Simulation summary

reaction Ta(NH3)* → Ta* + NH3* on N-terminated ε-TaN(10-11) by rev-vdW-DF2 => Ta-N distance in the transition state (breaking bond) 3.35 Å, magnitude of the transition state's imaginary frequency (rigid slab) 105 cm-1, net Bader charge on the adsorbate in the transition state 0.74 e, zero-point correction to the forward barrier -0.01 eV